DFT results

With r²SCAN, we obtain for LaZrAl4 (space group F-43m) a σ_abs/V for a small spherical nanoparticle in water at λ = 400–700 nm of 10 μm²/μm³ and a σ_abs/V for a small spherical nanoparticle in water at λ = 700–1350 nm of 3.2 μm²/μm³. With r2SCAN+U+rVV10, we obtain for VOBr2 (space group Immm) a valence band edge splitting ΔE_v between spin channels of 0.09 eV and an absolute difference between majority- and minority-spin CBM energies of 1.17 eV. Calculations on BIr2RhY (space group P4/mmm) with r²SCAN yield an occupation n_4d per Y atom of 2.0, an occupied Y 4d band center relative to the Fermi level of -3.07 eV, an occupation n_4d per Rh atom of 8.3, an occupied Rh 4d band center relative to the Fermi level of -2.80 eV, an occupation n_5d per Ir atom of 7.9 and an occupied Ir 5d band center relative to the Fermi level of -3.05 eV. Calculations on V3GeC2 (space group P63/mmc) with r²SCAN yield a magnetization M of 0.00 Bohr magnetons per atom.